Computed values

At the DFT-r2SCAN level, CaZr35 (space group P6/mmm) shows a volume of 23.3 Å³/atom.
At the DFT-r2SCAN level, CuO3Zn2 (space group Imm2) shows a computed least direct gap of 0.51 eV.
At the r²SCAN+rVV10 level, AlAs3Ga2Ge3O18 (space group P4_2nm) shows an electrons' distance to the next band at their edge of 0.57 eV, a holes' least distance to the next band, among the states near their edge of 0.00 eV, a hole mass in the lightest direction of 1.30 mₑ, a hole mass in the heaviest direction of 2.31 mₑ, a distance from the holes' edge to the other spin's of 0.00 eV and a holes' distance to the next band at their edge of 0.10 eV.
At the DFT-r2SCAN level, a (001) slab of Bi11NdOSbSe7 (space group Cm) (remark: on the Se side of (001), with the saddle 0.71 eV below the gas) shows a barrier to splitting gaseous H2O in r2SCAN of 0.00 eV.